[HSE06 hybrid DFT] c-Si, S_Si defect, charge +1, spin 1/2, about C3v symmetry, nucleus: Si with 3 Si at 2.35 Å and 1 S at 2.42 Å, 3.97 Å from the atom with the most spin (remark: the isotropic part lacks core polarization): isotropic HFCC of ²⁹Si = -19.6 MHz, anisotropic part b of the silicon-29 hyperfine interaction (where A∥ = a + 2b) = -10.4 MHz